Calculated properties

LDA run on SnPbHf2O6 (Amm2), biaxially strained by +2% in the (010) plane, cell otherwise fixed finished: hole effective mass (harmonic mean over directions) = 0.600 m0, energy difference ΔE with respect to the unstrained lattice = 10.32 meV atom⁻¹, direction-averaged in-plane stress σ_ip (positive for tension) = 6.198 GPa
PBE run on WMoSe4, sheet, uniaxially strained by +2.25% along a shortest lattice vector, transverse dimensions unchanged finished: hole effective mass (harmonic mean over directions) = 0.513 m0, energy difference ΔE with respect to the unstrained lattice = 5.373 meV atom⁻¹, uniaxial stress as force per unit width (positive for tension) = 2.357 N/m
PBE+D3(BJ) run on InGa7Te3Se5 (P3m1), +3.38% shear strain between [11-20] and [0001] (remark: doubtful: the gap is so narrow that the bands may be inverted) finished: hole effective mass (harmonic mean over directions) = 0.105 m0
PBE run on β-trisilicon tetranitride finished: hole effective mass (harmonic mean over directions) = 1.042 m0
PBEsol run on ScIn2GaO6 (R3) (remark: doubtful) finished: hole effective mass (harmonic mean over directions) = 1.886 m0
PBE run on Ga3Al3As5Sb (Cm), +1% biaxial strain in the (001) plane finished: hole effective mass (harmonic mean over directions) = 0.105 m0, energy difference ΔE with respect to the unstrained lattice = 2.073 meV atom⁻¹, direction-averaged in-plane stress σ_ip (positive for tension) = 1.347 GPa
RPBE run on titanium orthosilicate (F-43m) (remark: doubtful) finished: hole effective mass (harmonic mean over directions) = 1.674 m0
PBEsol run on Na2Cu2TeO6 (C2/m), +0.5% [001] uniaxial strain (remark: doubtful) finished: hole effective mass (harmonic mean over directions) = 4.935 m0
GLLB-SC run on HfSn3S6Se2 (Cm) finished: hole effective mass (harmonic mean over directions) = 0.881 m0
PBEsol run on LiBiZr2Se6 (Pmm2), under 2 GPa pressure (remark: doubtful: the gap is so narrow that the bands may be inverted) finished: hole effective mass (harmonic mean over directions) = 0.631 m0
rev-vdW-DF2 run on MgGeO2 (P4mm) (remark: doubtful) finished: hole effective mass (harmonic mean over directions) = 1.571 m0
revTPSS run on KLaZr2O6 (I-42m), +0.8% biaxial strain in the (001) plane finished: hole effective mass (harmonic mean over directions) = 1.325 m0
PBE run on ZrGe2SiO8 (Imm2), at 4 GPa finished: hole effective mass (harmonic mean over directions) = 1.570 m0
PBE run on K5NaTe3 (P-62m) (remark: doubtful) finished: hole effective mass (harmonic mean over directions) = 1.308 m0
WC run on InGaO3 (C2/m) (remark: doubtful) finished: hole effective mass (harmonic mean over directions) = 0.599 m0
PBE run on HfWO5 (Pmn21) (remark: doubtful) finished: hole effective mass (harmonic mean over directions) = 1.694 m0
LAK run on GeSb2Se4 (R3m) finished: hole effective mass (harmonic mean over directions) = 0.487 m0
PBE run on ScGaTa2O8 (Imm2) finished: hole effective mass (harmonic mean over directions) = 2.190 m0
WC run on lanthanum yttriate (P3m1) (remark: doubtful) finished: hole effective mass (harmonic mean over directions) = 1.131 m0
PBE run on bismuth tungsten oxide (Cmce), -1% [001] uniaxial strain (remark: doubtful) finished: hole effective mass (harmonic mean over directions) = 1.654 m0
revTPSS run on SnSi5 (Imm2), under 1.5 GPa pressure (remark: doubtful: the gap is so narrow that the bands may be inverted) finished: hole effective mass (harmonic mean over directions) = 0.200 m0
rSCAN run on Ba2ZrTiO6 (Amm2) (remark: doubtful) finished: hole effective mass (harmonic mean over directions) = 1.237 m0
LDA run on PbGeO2 (Pnma), at the lattice parameters of CdGeO2 finished: hole effective mass (harmonic mean over directions) = 0.566 m0
PBE run on In2AlP2As (P3m1) finished: hole effective mass (harmonic mean over directions) = 0.157 m0, Voigt–Reuss–Hill shear modulus = 33.14 GPa, VRH-averaged elastic modulus E = 84.25 GPa, stiffness matrix element C11 = 110.5 GPa, stiffness matrix element C12 = 38.99 GPa